DFT results

| formula | space group | system | functional | work function φ [eV] |
|---|---|---|---|---|
| Ba6Sr8Ca | R-3, no. 148 | (0001) facet, 8.5 Å thick film | sX-LDA | 2.62 |
| YRuZn2 | I4/mmm, no. 139 | (1 0 0) facet, 6.0 Å thick film | DFT (PBEsol) | 4.19 |